| compound | symmetry | case | functional | remark | result |
|---|---|---|---|---|---|
| Lu2C3N6 | C2/m | - | RS-DDH | - | calculated bandgap energy 4.16 eV |
| Mn2SSe2 | R-3m | - | rev-vdW-DF2 | - | cell parameter a 3.499 Å; c 26.00 Å; ρ_calc 5.418 g/cc; mean nearest-neighbor separation 2.480 Å |
| Ti3MoCo2Si2Ge | Imm2 | - | MACE-MPA-0 (machine-learned potential) | - | formation energy from the elements -0.70 eV per atom |
| MgSc3S | Cmcm | - | r2SCAN meta-GGA | - | ρ_calc 2.853 g/cc; mean nearest-neighbor separation 2.640 Å; cell parameter a 3.592 Å; b-axis lattice constant 12.43 Å; c 9.966 Å; average distance from the S site to its 6 nearest neighbors 2.520 Å |
| HfPd6Al | Amm2 | - | OFR2 | doubtful: it includes the strain energy of another functional's geometry | formation energy from the elements -0.75 eV per atom |
| C7H5I2NO2 | P-1 | - | HSE06+D3(BJ) | - | calculated minimum direct band gap 3.669 eV; hole conductivity effective mass (directional harmonic mean) 2.047 m0 |
| Pd6AuIn2 | C2/m | - | DFT (PBEsol) | - | atomic volume 15.9 Å^3/atom |
| WP2 | Cmc21 | sheared by +2.4% between the [100] and [001] axes | DFT (PBEsol) | - | N(E) within ~0.2 eV of E_F 0.182 states/eV per atom; strain energy 4.274 meV/atom; shear stress σ_s 3.907 GPa |
| Zr2Co2Ag | P4/mbm | - | DFT (PBEsol) | - | formation energy from the elements -0.27 eV per atom |
| Ti5Cu6Al | Immm | under biaxial strain of +1.6% in the (010) plane, other dimensions fixed | DFT (PBEsol) | - | N(E) within ~0.4 eV of E_F 0.942 states/eV per atom; spin polarization near the Fermi level 8.73 %; maximum local spin moment 0.772 μB; strain energy 6.185 meV/atom; average of the two in-plane principal stresses (tension taken as positive) 4.384 GPa |
| Nb3WMo3 | Fmm2 | under uniaxial strain of -2.25% in the [010] direction, other dimensions fixed | MACE-MPA-0 (machine-learned potential) | - | strain energy 10.68 meV/atom; applied uniaxial stress (σ > 0 for tension) -9.304 GPa |
| Ni3C | P6322 | - | DFT-LDA | - | N(E) within ~0.2 eV of E_F 0.645 states/eV per atom |
| Pd8CuNiIn6 | I4/mmm | - | r2SCAN meta-GGA | - | ρ_calc 10.56 g/cc; mean nearest-neighbor separation 2.748 Å; cell parameter a 4.570 Å; c 25.04 Å; average distance from the Ni site to its 14 nearest neighbors 2.859 Å |
| SrCu2Se4 | I41/a | biaxial ε_∥ = +3.6%, (001) plane | PET-OMat-S (machine-learned potential) | - | atomic volume 27.0 Å^3/atom |
| Zn2SnSiP4 | I-4 | - | r2SCAN+rVV10 | - | atomic volume 20.5 Å^3/atom |
| In4STe5 | C2/m | - | HISS | - | calculated bandgap energy 0.00 eV |
| Sr2Bi2O7 | C2/m | on the lattice of Sr2V2O7 | sX-LDA | - | calculated minimum direct band gap 2.437 eV |
| Pt2P | P4/mmm | - | HSE06 hybrid DFT | - | calculated bandgap energy 0.00 eV |
| alpha-MoB2 | P6/mmm | +3% biaxial strain in the (11-20) plane, other dimensions held | HSE06 hybrid DFT | - | N(E) within ~0.2 eV of E_F 0.434 states/eV per atom; average v_F 7.215 10⁵ m/s; strain energy 35.34 meV/atom; average of the two in-plane principal stresses (tension taken as positive) 20.41 GPa |
| Al3B4P5As2 | Imm2 | biaxial ε_∥ = +1.5%, (010) plane | r2SCAN meta-GGA | - | atomic volume 16.1 Å^3/atom |
| Ba2CaNbS6 | C2/m | at 4 gigapascals | r2SCAN meta-GGA | - | atomic volume 24.2 Å^3/atom |
| Sn2Ge2Si3 | R3m | - | SCAN | - | atomic volume 24.8 Å^3/atom |
| ZrO2 | C2/m | - | MACE-MPA-0 (machine-learned potential) | - | E − E(P3121) -274.6 meV/atom |
| ScPt5Sb | P4/mmm | at 3 GPa | r2SCAN+D3(BJ) | - | N(E) within ~0.2 eV of E_F 0.142 states/eV per atom |
| GeSc2Te4 | I-4m2 | - | MACE-MPA-0 (machine-learned potential) | - | atomic volume 29.6 Å^3/atom |
| Al5GaN5As | P1 | biaxial ε_∥ = +2.4%, (001) plane | DFT (PBEsol) | doubtful | hole conductivity effective mass (directional harmonic mean) 0.711 m0 |
| PtPbH6 | R-3m | - | r2SCAN meta-GGA | - | electron effective mass m* 0.37 m0 |
| Rh3Co4Ag | Cm | - | DFT (PBEsol) | - | N(E) within ~0.2 eV of E_F 1.142 states/eV per atom; spin polarization near the Fermi level -20.85 %; maximum local spin moment 1.852 μB |
| montroydite (HgO) | - | uniaxial strain ε = -1.6% along [010] | HSE06+D3(BJ) | - | calculated minimum direct band gap 2.621 eV; optical transition energy (median) 6.840 eV |
| Lu3SiN | Cmcm | - | MACE-MPA-0 (machine-learned potential) | - | wavenumber of the lowest-lying optical phonon at the Brillouin zone centre (negative if imaginary) 68.25 cm-1 |
| calcite-type GaBO3 | R-3c | on the lattice of IrBO3 | DFT (PBEsol) | - | E_onset (α = 10 μm⁻¹) 5.415 eV; power reflection coefficient at 589 nm 11.18 %; real refractive index (589 nm) 2.005; absorption index k at 589 nm 0.000; real refractive index (193 nm) 2.318; absorption index k at 193 nm 0.893 |
| Co3Ni | P-6m2 | - | DFT (PBEsol) | - | magnetic moment 1.37 μB per atom |